Calculated properties

According to DD-PBE0 on HSE06 geometries, B on Si's site next to B on Si's site in 3C-SiC in F-43m (3C polytype, charge -1, spin 1/2, about Cs symmetry, nucleus: C with 4 Si at 1.88 to 1.90 Å, 2.96 Å from the atom with the most spin, mean of 2 alike) has an A_iso(¹³C) of 13.9 MHz, a ¹³C anisotropic hyperfine parameter b (A∥ = a + 2b) of 4.01 MHz and a spin density integrated over the atom's Voronoi cell of 0.036 electrons.